DFT results

With HSE06 ΔSCF on r²SCAN+rVV10 geometries, we obtain for a surface Hf atom (bonded to 5 O, and to 2 O of the adsorbate; 0.9 Å below the adsorbate-free surface's top heavy atom; one of 2 alike) beside reacted O3 (split into O2 (on Hf) and O (on Hf and O)) on clean m-HfO2(001) (surface concentration Γ = 0.95 nm⁻²) (remark: its lab check passed, but had no case like this; the surface is metastable, as it has a lower form; its calibration, in a metal, may not carry over; other products may be lower; less sure for a transition metal in a compound) a Hf 4f7/2 BE (vs. E_vac of the adsorbate-free surface, one-point calibration to experiment) of 22.17 eV. With HSE06 ΔSCF on r²SCAN+rVV10 geometries, we obtain for a Hf atom (in H4HfN2; bonded to 2 N, and to 4 N of the surface) of the adsorbed product of the step N-H* + N-Hf(NH2)3* → (N)2Hf(NH2)2* + NH3 (earlier: HfCl4 binds at N-H and loses Cl as HCl, then NH3 replaces the grafted group's Cl with NH2, releasing HCl (three times)) on β-Si3N4(0001) with 6.0 NH2 and 6.0 NH per nm² (coverage 0.67 per nm²) (remark: its lab check passed, but had no case like this; its calibration, in a metal, may not carry over; the product may have lower forms; less sure for a transition metal in a compound) a Hf 4f7/2 BE (vs. E_vac of the adsorbate-free surface, one-point calibration to experiment) of 19.35 eV.